Compound	System	Functional	Remark	log10 k$_{fwd}$ (k$_{fwd}$ in s⁻¹, adsorbed reactant) at 250 °C
amorphous SiO$_2$ with 4.1 OH per 100 Å² of surface	reaction O-[C3H9Si]* + Hf(OtBu)4 → O-Hf(OtBu)3* + [C3H9Si]OtBu (Hf(OtBu)4 = tetrakis(tert-butoxo)hafnium) at a full inhibitor layer of (dimethylamino)trimethylsilane (bound by SiMe3(NMe2) + H* → SiC3H9* + C2H7N; 2.8 per nm²), 1.45 nm² cell, gas at 10 Pa	transition-state theory on HSE06-D3(BJ)//r2SCAN+rVV10	not checked against measurements; one patch of a glass that a learned potential made; the slab has a lower form; with estimated vibrations	-20.4